Calculations on an In atom (neighbours O at 2.03, 2.10, 2.30 and 2.44 Å; nearest metal In at 2.99 Å; 1.72 Å from the defect) with the most spin in its sphere at an O vacancy with one H 2.1 Å away (charge 0; as H on metal; the missing O was bonded to 2 In, 1 Ga and 1 Zn; the metals nearest to the vacant site are In at 1.7 Å, In at 1.8 Å, Ga at 2.5 Å, Zn at 2.6 Å and Zn at 3.2 Å) in amorphous phase of In-Ga-Zn-O with 2:1:3 cation stoichiometry with HSE06 on r2SCAN geometries (remark: a learned potential made the glass; this form is never the stable one in HSE06) yield a s-like net spin within the atom's PAW radius of 0.084 electrons, a spin-up minus spin-down p occupancy of the atom's PAW sphere of 0.087 electrons and an on-site d spin population (PAW sphere) of 0.014 electrons.
With HSE06 on r2SCAN geometries, we obtain for an H atom (neighbours Ga at 1.55 Å (which has 4 O); nearest O at 2.52 and 2.56 Å) at an O vacancy with one H 3.0 Å away (charge 0; as H on metal; the missing O was bonded to 3 Ga; the metals nearest to the vacant site are Ga at 1.2 Å, Ga at 1.8 Å, Ga at 2.5 Å, Ga at 3.1 Å and Ga at 3.2 Å) in amorphous Ga2O3 (remark: a learned potential made the glass; this form is never the stable one in HSE06) a s-like net spin within the atom's PAW radius of 0.004 electrons.
With LAK on r2SCAN geometries, we obtain for an In atom (neighbours O at 2.00, 2.08, 2.09, 2.15 and 2.59 Å; nearest metal Zn at 3.06 Å; 3.72 Å from the defect) at an O vacancy (charge +1; the missing O was bonded to 3 In; nearest metals In at 2.2 Å, In at 2.3 Å, In at 2.8 Å, Zn at 3.6 Å and In at 3.7 Å) in amorphous phase of In-Ga-Zn-O with 10:1:1 cation stoichiometry (remark: a learned potential made the glass; it may ionize in a larger cell; this form is never the stable one in HSE06) a s-like net spin within the atom's PAW radius of 0.002 electrons, a spin-up minus spin-down p occupancy of the atom's PAW sphere of -0.001 electrons and an on-site d spin population (PAW sphere) of 0.000 electrons.
With r²SCAN, we obtain for an In atom (neighbours O at 2.06, 2.13, 2.13 and 2.18 Å; nearest metal Ga at 3.11 Å; 2.47 Å from the defect) at an O vacancy holding one H (charge 0; as H on metal; the missing O was bonded to 2 In and 2 Ga; nearest metals Ga at 2.0 Å, Ga at 2.0 Å, In at 2.5 Å, In at 2.5 Å and In at 3.5 Å) in amorphous phase of In-Ga-Zn-O with 2:3:1 cation stoichiometry (remark: a learned potential made the glass; this form is never the stable one in HSE06) a s-like net spin within the atom's PAW radius of 0.005 electrons, a spin-up minus spin-down p occupancy of the atom's PAW sphere of 0.010 electrons and an on-site d spin population (PAW sphere) of 0.008 electrons.
Calculations on a Ga atom (neighbours O at 1.82, 1.87, 1.94 and 1.99 Å; nearest metal Ga at 2.91 Å; 2.08 Å from the defect) at an O vacancy with one H 2.7 Å away (charge 0; as H on metal; the missing O was bonded to 2 In and 2 Ga; the metals nearest to the vacant site are In at 1.9 Å, Ga at 2.1 Å, In at 2.2 Å, Ga at 2.5 Å and Ga at 3.6 Å) in amorphous In-Ga oxide (In:Ga = 2:1) with r²SCAN (remark: a learned potential made the glass; this form is never the stable one in HSE06) yield a s-like net spin within the atom's PAW radius of 0.031 electrons, a spin-up minus spin-down p occupancy of the atom's PAW sphere of 0.044 electrons and an on-site d spin population (PAW sphere) of 0.011 electrons.
With HSE06 on r2SCAN geometries, we obtain for an O atom (neighbours Ga at 1.87 Å (which has 4 O), Ga at 2.02 Å (5 O), In at 2.27 Å (6 O); 5.47 Å from the defect) at an O vacancy holding one H (charge 0; as H on metal; the missing O was bonded to 2 In, 1 Ga and 1 Zn; nearest metals Ga at 1.8 Å, Zn at 2.0 Å, In at 2.3 Å, In at 3.6 Å and In at 3.7 Å) in InGaZnO4 quenched into the amorphous state at 270 K ps⁻¹ (remark: a learned potential made the glass; this form is never the stable one in HSE06) a s-like net spin within the atom's PAW radius of 0.009 electrons and a spin-up minus spin-down p occupancy of the atom's PAW sphere of 0.048 electrons.
Calculations on an In atom (neighbours O at 2.03, 2.10, 2.12 and 2.20 Å; nearest metal Zn at 2.86 Å; 1.77 Å from the defect) with the most spin in its sphere at an O vacancy with one H 3.3 Å away (charge 0; as H on metal; the missing O was bonded to 4 Zn; the metals nearest to the vacant site are In at 1.8 Å, Zn at 2.0 Å, Zn at 2.1 Å, In at 2.5 Å and Zn at 3.4 Å) in non-crystalline In-Zn oxide of metal composition In:Zn = 1:5 with HSE06 on r2SCAN geometries (remark: a learned potential made the glass; it may ionize in a larger cell; this form is never the stable one in HSE06) yield a s-like net spin within the atom's PAW radius of 0.044 electrons, a spin-up minus spin-down p occupancy of the atom's PAW sphere of 0.059 electrons and an on-site d spin population (PAW sphere) of 0.015 electrons.
Calculations on a Ga atom (neighbours O at 1.83, 1.85, 1.86 and 1.88 Å; nearest metal Ga at 3.02 Å; 4.72 Å from the defect) at an O vacancy holding one H (charge 0; as H on metal; the missing O was bonded to 2 Ga and 2 Zn; nearest metals Zn at 1.8 Å, Ga at 2.1 Å, Zn at 2.6 Å, Ga at 2.8 Å and Zn at 3.1 Å) in non-crystalline Ga-Zn oxide of metal composition Ga:Zn = 1:1 with r²SCAN (remark: a learned potential made the glass; it may ionize in a larger cell; this form is never the stable one in HSE06) yield a s-like net spin within the atom's PAW radius of 0.006 electrons, a spin-up minus spin-down p occupancy of the atom's PAW sphere of 0.000 electrons and an on-site d spin population (PAW sphere) of 0.001 electrons.
Calculations on an H atom (neighbours Zn at 1.64 Å (which has 2 O), Zn at 2.25 Å (4 O); nearest O at 2.83 and 2.85 Å) at an O vacancy holding one H (charge 0; as H on metal; the missing O was bonded to 4 Zn; nearest metals Zn at 1.9 Å, Zn at 2.0 Å, Zn at 2.1 Å, Zn at 2.4 Å and Zn at 3.6 Å) in non-crystalline Ga-Zn oxide of metal composition Ga:Zn = 1:5 with HSE06 on r2SCAN geometries (remark: a learned potential made the glass; this form is never the stable one in HSE06) yield a s-like net spin within the atom's PAW radius of 0.019 electrons.
Calculations on a Ga atom (neighbours O at 1.84, 1.87, 1.89 and 1.89 Å; nearest metal Ga at 3.14 Å; 2.99 Å from the defect) at an O vacancy holding one H (charge 0; as H on metal; the missing O was bonded to 2 Ga and 1 Zn; nearest metals Ga at 1.6 Å, Zn at 1.8 Å, Ga at 3.0 Å, Zn at 3.3 Å and Ga at 3.4 Å) in non-crystalline Ga-Zn oxide of metal composition Ga:Zn = 2:1 with LAK on r2SCAN geometries (remark: a learned potential made the glass; this form is never the stable one in HSE06) yield a s-like net spin within the atom's PAW radius of 0.004 electrons, a spin-up minus spin-down p occupancy of the atom's PAW sphere of 0.005 electrons and an on-site d spin population (PAW sphere) of 0.002 electrons.
Calculations on an H atom (neighbours Zn at 1.63 Å (which has 3 O), Zn at 1.82 Å (3 O); nearest O at 2.77 and 2.79 Å) at an O vacancy holding one H (charge 0; as H on metal; the missing O was bonded to 1 In and 2 Zn; nearest metals Zn at 1.7 Å, Zn at 2.0 Å, In at 2.3 Å, Zn at 3.0 Å and Zn at 3.1 Å) in amorphous phase of In-Ga-Zn-O with 1:1:2 cation stoichiometry with LAK on r2SCAN geometries (remark: a learned potential made the glass; this form is never the stable one in HSE06) yield a s-like net spin within the atom's PAW radius of 0.010 electrons.
With r²SCAN, we obtain for an H atom (neighbours In at 1.91 Å (which has 3 O), Zn at 1.99 Å (4 O), Zn at 2.07 Å (4 O); nearest O at 2.47 and 2.48 Å) at an O vacancy with one H 3.6 Å away (charge 0; as H on metal; the missing O was bonded to 3 In; the metals nearest to the vacant site are In at 2.0 Å, In at 2.0 Å, In at 2.7 Å, In at 3.4 Å and In at 3.5 Å) in non-crystalline In-Zn oxide of metal composition In:Zn = 2:1 (remark: a learned potential made the glass; it may ionize in a larger cell; this form is never the stable one in HSE06) a s-like net spin within the atom's PAW radius of 0.014 electrons.
With r²SCAN, we obtain for an O atom (neighbours Ga at 1.87 Å (which has 4 O), In at 2.13 Å (5 O), In at 2.20 Å (4 O); 3.24 Å from the defect) at an O vacancy holding one H (charge 0; as H on metal; the missing O was bonded to 2 In and 1 Zn; nearest metals In at 1.9 Å, Zn at 2.0 Å, In at 2.5 Å, Ga at 3.3 Å and In at 3.5 Å) in amorphous phase of In-Ga-Zn-O with 3:1:1 cation stoichiometry (remark: a learned potential made the glass; it may ionize in a larger cell; this form is never the stable one in HSE06) a s-like net spin within the atom's PAW radius of 0.004 electrons and a spin-up minus spin-down p occupancy of the atom's PAW sphere of 0.043 electrons.
Calculations on an O atom (neighbours In at 2.11 Å (which has 5 O), Zn at 2.13 Å (5 O), In at 2.16 Å (5 O), In at 2.23 Å (6 O); 3.18 Å from the defect) at an O vacancy holding one H (charge 0; as H on metal; the missing O was bonded to 1 In, 2 Ga and 1 Zn; nearest metals Ga at 1.8 Å, In at 1.9 Å, Zn at 2.6 Å, Ga at 2.6 Å and In at 3.6 Å) in amorphous phase of In-Ga-Zn-O with 1:2:1 cation stoichiometry with LAK on r2SCAN geometries (remark: a learned potential made the glass; this form is never the stable one in HSE06) yield a s-like net spin within the atom's PAW radius of 0.003 electrons and a spin-up minus spin-down p occupancy of the atom's PAW sphere of 0.053 electrons.
Calculations on an In atom (neighbours O at 2.18, 2.19, 2.20, 2.25 and 2.28 Å; H at 2.06 Å; nearest metal Zn at 2.90 Å; 2.06 Å from the defect) at an O vacancy holding one H (charge 0; as H on metal; the missing O was bonded to 2 In and 2 Zn; nearest metals Zn at 1.9 Å, In at 2.0 Å, In at 2.0 Å, Zn at 2.3 Å and Zn at 3.1 Å) in amorphous In-Ga-Zn oxide (In:Ga:Zn = 5:1:6) with LAK on r2SCAN geometries (remark: a learned potential made the glass; it may ionize in a larger cell; this form is never the stable one in HSE06) yield a s-like net spin within the atom's PAW radius of 0.006 electrons, a spin-up minus spin-down p occupancy of the atom's PAW sphere of 0.008 electrons and an on-site d spin population (PAW sphere) of 0.003 electrons.
Calculations on a Ga atom (neighbours O at 1.81, 1.82, 1.82 and 1.93 Å; nearest metal Ga at 2.87 Å; 3.09 Å from the defect) at an O vacancy with one H 2.2 Å away (charge 0; as H on metal; the missing O was bonded to 2 Ga and 1 Zn; the metals nearest to the vacant site are Ga at 1.8 Å, Ga at 2.0 Å, Zn at 2.4 Å, Ga at 3.1 Å and Ga at 3.1 Å) in non-crystalline Ga-Zn oxide of metal composition Ga:Zn = 5:1 with HSE06 on r2SCAN geometries (remark: a learned potential made the glass; this form is never the stable one in HSE06) yield a s-like net spin within the atom's PAW radius of -0.002 electrons, a spin-up minus spin-down p occupancy of the atom's PAW sphere of -0.003 electrons and an on-site d spin population (PAW sphere) of 0.000 electrons.
Calculations on an In atom (neighbours O at 2.11, 2.12, 2.13, 2.18, 2.19 and 2.36 Å; nearest metal Zn at 3.12 Å; 7.28 Å from the defect) at an O vacancy holding one H (charge 0; as H on metal; the missing O was bonded to 1 In, 1 Ga and 1 Zn; nearest metals Ga at 2.1 Å, Zn at 2.2 Å, In at 2.5 Å, Zn at 3.0 Å and Zn at 3.5 Å) in amorphous phase of In-Ga-Zn-O with 4:2:3 cation stoichiometry with HSE06 on r2SCAN geometries (remark: a learned potential made the glass; it may ionize in a larger cell; this form is never the stable one in HSE06) yield a s-like net spin within the atom's PAW radius of 0.002 electrons, a spin-up minus spin-down p occupancy of the atom's PAW sphere of 0.001 electrons and an on-site d spin population (PAW sphere) of 0.000 electrons.
With r²SCAN, we obtain for an In atom (neighbours O at 2.10, 2.11, 2.15 and 2.19 Å; nearest metal In at 3.26 Å; 2.07 Å from the defect) with the most spin in its sphere at an O vacancy with one H 2.9 Å away (charge 0; as H on metal; the missing O was bonded to 3 In and 1 Zn; the metals nearest to the vacant site are In at 2.1 Å, In at 2.2 Å, Zn at 2.3 Å, In at 2.3 Å and In at 3.6 Å) in amorphous phase of In-Ga-Zn-O with 4:1:1 cation stoichiometry (remark: a learned potential made the glass; it may ionize in a larger cell; this form is never the stable one in HSE06) a s-like net spin within the atom's PAW radius of 0.088 electrons, a spin-up minus spin-down p occupancy of the atom's PAW sphere of 0.044 electrons and an on-site d spin population (PAW sphere) of 0.006 electrons.
With LAK on r2SCAN geometries, we obtain for a Ga atom (neighbours O at 1.85, 1.93, 1.97 and 1.98 Å; nearest metal Ga at 2.68 Å; 2.09 Å from the defect) at an O vacancy holding one H (charge 0; as H on metal; the missing O was bonded to 4 Ga; nearest metals Ga at 1.7 Å, Ga at 2.0 Å, Ga at 2.1 Å, Ga at 2.1 Å and Ga at 3.3 Å) in non-crystalline In-Ga oxide of metal composition In:Ga = 1:2 (remark: a learned potential made the glass; this form is never the stable one in HSE06) a s-like net spin within the atom's PAW radius of 0.041 electrons, a spin-up minus spin-down p occupancy of the atom's PAW sphere of 0.057 electrons and an on-site d spin population (PAW sphere) of 0.018 electrons.
With HSE06 on r2SCAN geometries, we obtain for an In atom (neighbours O at 2.15, 2.15, 2.18, 2.18 and 2.39 Å; H at 1.96 Å; nearest metal Zn at 2.87 Å; 1.96 Å from the defect) at an O vacancy holding one H (charge 0; as H on metal; the missing O was bonded to 4 In; nearest metals In at 1.8 Å, In at 2.4 Å, In at 2.7 Å, In at 2.7 Å and Zn at 3.4 Å) in non-crystalline In-Zn oxide of metal composition In:Zn = 5:1 (remark: a learned potential made the glass; it may ionize in a larger cell; this form is never the stable one in HSE06) a s-like net spin within the atom's PAW radius of 0.002 electrons, a spin-up minus spin-down p occupancy of the atom's PAW sphere of 0.004 electrons and an on-site d spin population (PAW sphere) of 0.003 electrons.
With LAK on r2SCAN geometries, we obtain for an H atom (neighbours Zn at 1.64 Å (which has 3 O), In at 2.13 Å (6 O); nearest O at 2.60 and 2.65 Å) at an O vacancy with one H 2.3 Å away (charge 0; as H on metal; the missing O was bonded to 1 In and 3 Zn; the metals nearest to the vacant site are Zn at 1.7 Å, Zn at 1.8 Å, Zn at 1.8 Å, In at 2.3 Å and Ga at 3.6 Å) in amorphous phase of In-Ga-Zn-O with 1:1:4 cation stoichiometry (remark: a learned potential made the glass; it may ionize in a larger cell; this form is never the stable one in HSE06) a s-like net spin within the atom's PAW radius of 0.035 electrons.
With LAK on r2SCAN geometries, we obtain for an O atom (neighbours Ga at 1.84 Å (which has 3 O), Ga at 1.87 Å (5 O), In at 2.18 Å (5 O); 3.15 Å from the defect) at an O vacancy holding one H (charge 0; as H on metal; the missing O was bonded to 1 In and 2 Ga; nearest metals Ga at 1.8 Å, In at 2.1 Å, Ga at 2.8 Å, In at 3.5 Å and Ga at 3.7 Å) in amorphous In-Ga oxide (In:Ga = 1:1) (remark: a learned potential made the glass; it may ionize in a larger cell; this form is never the stable one in HSE06) a s-like net spin within the atom's PAW radius of 0.007 electrons and a spin-up minus spin-down p occupancy of the atom's PAW sphere of 0.056 electrons.
Calculations on an O atom (neighbours Ga at 1.87 Å (which has 3 O), Zn at 1.88 Å (3 O), Zn at 2.10 Å (4 O), Zn at 2.23 Å (4 O); 4.03 Å from the defect) at an O vacancy holding one H (charge 0; as H on metal; the missing O was bonded to 2 Ga and 2 Zn; nearest metals Zn at 2.0 Å, Zn at 2.1 Å, Ga at 2.1 Å, Ga at 2.3 Å and Zn at 3.1 Å) in amorphous phase of In-Ga-Zn-O with 1:3:6 cation stoichiometry with LAK on r2SCAN geometries (remark: a learned potential made the glass; this form is never the stable one in HSE06) yield a s-like net spin within the atom's PAW radius of 0.005 electrons and a spin-up minus spin-down p occupancy of the atom's PAW sphere of 0.068 electrons.
With HSE06 on r2SCAN geometries, we obtain for an In atom (neighbours O at 2.05, 2.09, 2.13, 2.18, 2.30 and 2.36 Å; nearest metal Ga at 2.99 Å; 2.71 Å from the defect) at an O vacancy with one H 3.1 Å away (charge 0; as a hydroxyl; the missing O was bonded to 1 In and 2 Ga; the metals nearest to the vacant site are Ga at 1.5 Å, Ga at 1.5 Å, Ga at 3.0 Å, In at 3.0 Å and In at 3.4 Å) in amorphous In-Ga oxide (In:Ga = 1:5) (remark: a learned potential made the glass; this form is never the stable one in HSE06) a s-like net spin within the atom's PAW radius of 0.002 electrons, a spin-up minus spin-down p occupancy of the atom's PAW sphere of 0.001 electrons and an on-site d spin population (PAW sphere) of 0.001 electrons.